adsorbed RuCl₃ on the Ru/Si-terminated (110) surface of CsCl-type RuSi
functional: RPBE//rev-vdW-DF2
remark: the same calculation in rev-vdW-DF2 missed its lab check on binding energies
harmonic Gibbs free energy of adsorption at 10 Pa and 200 °C: -1.24 eV
harmonic Gibbs free energy of adsorption at 10 Pa and 300 °C: -0.93 eV
harmonic Gibbs free energy of adsorption at 10 Pa and 400 °C: -0.63 eV

otherwise hydrogen-covered silicon (001)-(2×1) surface with SB steps in the nonrebonded configuration, reaction CH3* + H* → CH4(g) (recombinative desorption) at two neighbouring atoms of a step's edge (Si-CH3 and Si-H), 4.73 nm² cell
functional: r2SCAN+rVV10
remark: this method missed its lab check on barriers; a spin crossing wasn't calculated; a state with two lone dangling bonds may have a lower, spin-polarized form
activation energy barrier (Ea): 2.99 eV

Ge dangling bond (backed by three Ge) with added H near the interface of GeO2 on Ge(001) (model 2), 0.0 Å into the Ge from interface 2
functional: r2SCAN meta-GGA
remark: one site in one model; this method missed its lab check
bond length Ge-H (q = 0): 1.516 Å
harmonic-approximation Ge-H stretch wavenumber ν̃ at q = 0: 2185 cm-1
anharmonic ν(Ge-H), q = 0: 2122 cm-1
harmonic Ge–D stretching frequency, charge state 0: 1556 cm-1
anharmonic Ge–D stretching-mode wavenumber (q = 0): 1524 cm-1

gas-phase dissociation Mg(NH2)(NEtMe)⁻ → Mg(NH2)⁻ + NEtMe
functional: ωB97M-V//ωB97X-D3(BJ)
remark: not checked against measurements
dissociation energy D_0: 2.05 eV